DFT results

[r²SCAN] tetragonal PaCo₂Ir [P4/mmm, no. 123]: 5d-projected electron count per Ir site in the occupied bands = 7.8, centroid of the occupied Ir 5d PDOS (EF = 0) = -3.24 eV
[r²SCAN] orthorhombic La₄Pd₃Ga [Pmm2, no. 25]: ε2^inter(3 eV) = 9.7, ε2^inter(5 eV) = 7.0
[r²SCAN] rhombohedral Sc₂Ni₃Si [R-3m, no. 166]: B0 = 157 GPa
[r2SCAN+rVV10] monoclinic Al₂SnBr₈ [C2/m, no. 12]: mean atomic volume = 33.6 Å^3/atom